DFT results

1. K3RbCd2Cl4Br4 (space group Amm2): PET-OMAD-S+D3(BJ) (machine-learned potential) (remark: doubtful: the cell and its end members may not have kept one structure) formation energy referenced to the I4/mmm phases of Rb$_2$CdCl$_2$Br$_2$ and K$_2$CdCl$_2$Br$_2$ 0.595 meV atom⁻¹